First-principles data

MgCuO2 (Pmn21)
functional: GGA-PBE
density of electronic states g(E) within roughly 0.2 eV on either side of the Fermi level: 0.667 states/eV per atom
spin polarisation near the Fermi level: -62.27 %
largest atomic spin magnetic moment: 0.528 μ_B

tetragonal Al₂Co (I4/mmm, no. 139)
functional: GGA-PBEsol
density of electronic states g(E) within roughly 0.2 eV on either side of the Fermi level: 0.495 states/eV per atom
mean Fermi speed: 3.185 10⁵ m/s